We ran r2SCAN+rVV10 on a random mixed crystal of Pb₀.₁₁₄Ge₀.₈₈₆Te in Fm3̄m, no. 225 (remark: The cell didn't keep the structure that is given, since the atoms of one kind of site moved 0.17 Å together, so its values are those of a distorted form) and found that its ⟨Pb–Te⟩ bond length is 3.18 Å and its ⟨Ge–Te⟩ bond length is 3.05 Å.
When a hydrogen interstitial defect in Ga₂MgBa₂P₄ in C2/m, no. 12 (optimal growth conditions for forming the defect) is calculated with r2SCAN with HSE06 band edges (remark: further charges may be stable), the defect formation energy ΔHD,q (q = +1, EF = EV) is 0.34 eV and the defect formation energy ΔHD,q (q = -1, EF = EV) is 2.11 eV.
We ran r2SCAN+rVV10 with HSE06 band edges on indium-site tin in ordered In₀.₅Al₀.₅Sb in P4̄m2, no. 115 (optimal growth conditions for forming the defect) (remark: further charges may be stable) and found that its E_form (EF at midgap) is 0.38 eV.
We ran PBE0 on zinc-site aluminum neighboring zinc-site aluminum in wurtzite zinc oxide and found that its binding energy of the complex ((Al_Zn-Al_Zn) (q = +2) from Al_Zn (q = +1) + Al_Zn (q = +1), isolated defects minus complex) is -0.60 eV.